Simulation summary

At the LDA level, ScY2Al3N6 [P3m1, trigonal] shows a calculated band gap of 2.34 eV. According to r²SCAN, potassium bromide (KBr) [Pm-3m, cubic] has a calculated band gap of 4.75 eV. In the lab, KBr (Fm-3m) shows a band gap of 7.6 eV. At the HSE06@PBE level, zinc silicon nitride (ZnSiN2) [R3m, rhombohedral] (-1.6% biaxial strain in the (0001) plane) shows a calculated band gap of 2.33 eV. At the r2SCAN+rVV10 level, SnZnO2 [Pmma, orthorhombic] (remark: doubtful: the gap is so narrow that the bands may be crossed or inverted) shows a calculated band gap of 0.10 eV. At the r²SCAN level, Nb2VN3 [P-6m2, hexagonal] (at 16 GPa) shows a calculated band gap of 0.00 eV. According to PBEsol, Ag2Li2Ta3NbO12 [R3] (+1.6% biaxial strain in the (0001) plane, other dimensions held) has a calculated band gap of 2.12 eV. According to GFN1-xTB (tight binding), 2H-SiC [P63mc] (-0.5% biaxial strain in the (0001) plane) has a calculated band gap of 2.63 eV. Experiment gives unstrained SiC (2H, P63mc) a band gap of 3.2 eV. At the AM05 level, Cd4S3Te [P3m1, trigonal] shows a calculated band gap of 0.00 eV. At the HSE06 level, Cd2Mg2S3Te [P3m1, trigonal] shows a calculated band gap of 1.28 eV. According to PBEsol, Ba2TiSnO6 [P4/mmm, tetragonal] (+0.8% biaxial strain in the (001) plane) has a calculated band gap of 2.40 eV. According to PBEsol+D3(BJ), α-cristobalite SiO2 [P41212] has a calculated band gap of 5.41 eV. Experiment gives SiO2 (phase not stated) a band gap of 9.0 eV (indirect). According to HSE06@PBE, HfSnSi2O8 [I-4m2] has a calculated band gap of 4.40 eV.